Simulation summary

Calculations on SrCaMgPAs [Cmc21] (+3.6% biaxial strain in the (100) plane, other dimensions held) with GLLB-SC yield a calculated band gap of 2.8 eV.

With HSE06, we obtain for tetragonal RbMg4Sb3 [#123] (+0.5% axial strain in the [001] direction) a calculated band gap of 1.4 eV.

With HSE06, we obtain for orthorhombic SrCa3Ir2Ag2N2 [#65] a calculated band gap of 0.0 eV.

With AM05, we obtain for orthorhombic Ti4MoGeSi2 [#44] a calculated band gap of 0.0 eV.

Calculations on rhombohedral Pt3Cu4 [#160] (-2% equibiaxial strain in (0001)) with HSE12s yield a calculated band gap of 0.0 eV.

With TM, we obtain for monoclinic Sc6Zn6SnPb2 [#12] (at a pressure of 9 GPa) a calculated band gap of 0.0 eV.

Calculations on chalcopyrite ZnGeP2 (-1.5% (110) biaxial strain, out-of-plane dimension fixed) with revM06 yield a calculated band gap of 3.2 eV. Experimentally, unstrained ZnGeP2 (chalcopyrite, I-42d) has a band gap of 2.2 eV (298 K).

With HSE06, we obtain for orthorhombic SnGeSi8 [#44] (-1% axial strain in the [001] direction) a calculated band gap of 0.8 eV.